Simulation summary

CaAg2In (Fm-3m, no. 225) by DFT-r2SCAN => total magnetic moment per atom 0.0 Bohr magnetons per atom
α-MnMoO4 (C2/m, no. 12) by r2SCAN+U, with HSE06's ε∞ => maximum zone-center phonon frequency with LO-TO splitting 992 cm-1, maximum principal refractive index n_max 1.97